When rhombohedral Mo$_8$Pd$_7$Nb$_4$Se$_8$S$_{16}$ (space group R3m) is calculated with r²SCAN, the bulk modulus is 87 GPa.